Computed values

| compound | case | method | remark | energy of the initial state relative to the neutral site alone and HCl in the gas [eV] | energy of the transition state relative to the neutral site alone and HCl in the gas [eV] | energy of the final state relative to the neutral site alone and HCl in the gas [eV] |
|---|---|---|---|---|---|---|
| normal Ga-O bond near the interface of a-SiO2 on beta-Ga2O3(-201) | 0.0 Å into the β-Ga2O3 from interface 1, total charge 0, reaction: Ga-O + HCl → Ga-Cl + H-O | r2SCAN+rVV10 | one path at one site in one model; the bonds that change differ from those named; not checked against measurements | 0.06 | 1.46 | -0.12 |